Q: What does PBE give for ordered Sn0.25Ge0.5Si0.25O2 (Pmmm) ((001) plane strained biaxially by +1.5%)?
A: The longest distance from O to its first shell of neighbours is 2.017 Å and the strain normal to the (001) plane is -0.337 %.

Task: estimate the PBE result for Ta2O5 (Pmm2).
Answer: longest distance from O to its first shell of neighbours 2.158 Å

Q: What does PBEsol give for ordered K0.5Li0.5TaO3 (R3) ((0001) plane strained biaxially by +1.5%) (remark: doubtful)?
A: The longest distance from O to its first shell of neighbours is 2.090 Å.

Task: estimate the PBEsol result for BaPbZr2O6 (Pmm2).
Answer: longest distance from O to its first shell of neighbours 2.196 Å

Task: estimate the PBEsol result for Hf2ZrSiO8 (I-4m2) ((001) plane strained biaxially by +0.75%) (remark: doubtful).
Answer: longest distance from O to its first shell of neighbours 2.068 Å

Q: What does PBEsol give for TiHf2NbO8 (P2) (+1.5% uniaxial strain along [010])?
A: The longest distance from O to its first shell of neighbours is 2.096 Å and the mean transverse strain is -0.661 %.

Task: estimate the PBE result for beta-TaNO (P21/c) ((001) plane strained biaxially by -1.5%).
Answer: longest distance from O to its first shell of neighbours 2.191 Å and strain normal to the (001) plane 1.165 %

Q: What does PBEsol give for BaSiO3 (Amm2)?
A: The longest distance from O to its first shell of neighbours is 1.761 Å.